DFT results

YScBi2O8 [No. 3] by DFT (LDA) (remark: doubtful: it includes the strain energy of another functional's geometry) -> ΔE_mix vs. P2/c YBiO4 and P2/c ScBiO4 31.77 meV/atom